Calculated properties

Calculations on the orthorhombic LiCaAs(001) surface (#62) (11.8 Å thick film) with LDA yield an ionization energy of 2.90 eV.